Calculated properties

r²SCAN gives hexagonal VSiC$_2$ (space group P6$_3$mc) ([1$\bar{1}$00] axis strained uniaxially by -0.75%) a density of states within about 0.2 eV of the Fermi level of 0.467 states/eV per atom, an energy relative to the unstrained cell of 0.703 meV/atom and a uniaxial stress, positive in tension of -2.691 GPa.

CHGNet 0.3.0 (machine-learned potential) predicts that L12 NbRu$_3$ (under biaxial strain of -1.6% in the (001) plane) (remark: without LO-TO splitting) has a highest zone-center phonon of 129 cm-1.

PBEsol gives tetragonal Ba$_2$TiSnO$_6$ (space group P4/mmm) (pressurized to 5 GPa) a change in volume of -2.809 %.

PBEsol predicts that AlB2-type NbB$_2$ (under biaxial strain of +2.4% in the (0001) plane) (remark: without LO-TO splitting) has a highest zone-center phonon of 719 cm-1.